Simulation summary

Task: estimate the PBEsol result for monoclinic Ta9Nb2 (110) [C2/m] (8.9 Å thin film).
Answer: WF 4.17 eV

Q: What does r²SCAN+rVV10+SOC give for a 2D sheet of monoclinic PtNb2Se6 [C2/m] (2 monolayers)?
A: The WF is 5.25 eV.

Q: What does PBEsol give for orthorhombic Fe2NiB (010) [Pnma] (9.8 Å thin film)?
A: The WF is 3.93 eV.

Q: What does PBEsol give for orthorhombic Au2Ag (100) [Pnma] (11.6 Å thin film) (remark: doubtful: the k-mesh, or the interpolation on it, may be too coarse)?
A: The WF is 4.77 eV.

Task: estimate the PBEsol result for tetragonal Ti4VIr3 (100) [I4/mmm] (4.3 Å thin film).
Answer: WF 4.35 eV

Task: estimate the PBEsol result for orthorhombic Mg4La2PtPd (010) [Amm2] (4.3 Å thin film).
Answer: WF 2.82 eV

Task: estimate the HSE06 result for tetragonal PdCu2 (001) [I4/mmm] (17.8 Å thin film) (remark: doubtful).
Answer: WF 4.33 eV

Q: What does r²SCAN give for the (100) surface of TaMo2Si6 [C2/m] (11.8 Å film)?
A: The WF is 4.90 eV.

Task: estimate the r²SCAN result for orthorhombic Hf2ZrRhAu2Al3 (010) [Amm2] (11.6 Å thin film).
Answer: WF 3.71 eV

Task: estimate the PBEsol result for a slab cut parallel to the (001) plane of PtNi2 (thickness ≈ 11 Å).
Answer: WF 5.40 eV

Q: What does v2-sregTM give for tetragonal ZrIr2In (100) [I4/mmm] (8.6 Å thin film)?
A: The WF is 4.20 eV.

Q: What does optPBE-vdW give for rhombohedral CoPd2Ni4 (11-20) [R3m] (6.4 Å thin film)?
A: The WF is 4.78 eV.

Task: estimate the HSE06 result for a slab cut parallel to the (010) plane of CrIrNi (slab thickness of about 8 Å, indexed in the ordered cell, Cr atoms nearest the surface replaced with V).
Answer: WF 5.10 eV

Task: estimate the r²SCAN result for a slab cut parallel to the (110) plane of MnBiO4 (slab thickness of about 8 Å, indexed in the ordered cell, O atoms nearest the surface replaced with S).
Answer: WF 5.72 eV

Q: What does PBEsol give for a (100) film of TaGeSb (about 7 Å thick (on the ordered crystal's own axes), with Zr for the outermost Ta)?
A: The WF is 3.93 eV.

Task: estimate the EV93 result for the (010) surface of MgPt2Si2 [C2/m] (10.3 Å film).
Answer: WF 3.88 eV

Task: estimate the MS1 result for rhombohedral MgHfAs2 (11-20) [R-3m] (9.5 Å thin film).
Answer: WF 4.39 eV

Task: estimate the r²SCAN result for the (100) surface of MgSnP [P4/nmm] (4.4 Å film).
Answer: WF 4.14 eV

Q: What does MS1 give for cubic CaMgYZn (110) [F-43m] (10.4 Å thin film)?
A: The WF is 3.42 eV.

Task: estimate the BEEF-vdW result for tetragonal La3RhSe2 (110) [I4/mmm] (12.1 Å thin film).
Answer: WF 2.90 eV

Q: What does PBEsol give for tetragonal Mn4Fe2PtNi3 (110) [P4mm] (4.0 Å thin film)?
A: The WF is 4.35 eV.

Task: estimate the r²SCAN+SOC result for rhombohedral TiTaNb2C3 (11-20) [R3m] (4.7 Å thin film).
Answer: WF 3.72 eV

Task: estimate the r²SCAN+SOC result for cubic RhPtGe (110) [F-43m] (8.1 Å thin film).
Answer: WF 4.92 eV

Task: estimate the TM result for orthorhombic Y3Ni (110) [Pnma] (8.3 Å thin film).
Answer: WF 3.29 eV

Task: estimate the r²SCAN result for a slab cut parallel to the (101) plane of PtAl4Ge (slab thickness of about 14 Å, indexed in the ordered cell, Al atoms nearest the surface replaced with Tl).
Answer: WF 3.91 eV

Q: What does PBEsol give for tetragonal SrPd2InSi (100) [P4/nmm] (8.7 Å thin film)?
A: The WF is 3.66 eV.

Task: estimate the PBEsol result for the (100) surface of LaPtGa3 [I4mm] (6.5 Å film).
Answer: WF 4.06 eV

Q: What does r²SCAN give for RhPdO2 delafossite (10-10) (3.5 Å thin film)?
A: The WF is 5.35 eV.

Q: What does HSE06 give for the (101) surface of Ir3Ge [I4/mcm] (8.8 Å film)?
A: The WF is 4.98 eV.

Q: What does MVS give for orthorhombic V5Si (100) [Cmmm] (6.1 Å thin film)?
A: The WF is 5.05 eV.

Q: What does r²SCAN give for the (10-10) surface of YNi2Ge [P63/mmc] (7.0 Å film)?
A: The WF is 3.37 eV.

Q: What does r²SCAN+SOC give for tetragonal Mg5Pd (101) [P4/mmm] (12.4 Å thin film)?
A: The WF is 3.59 eV.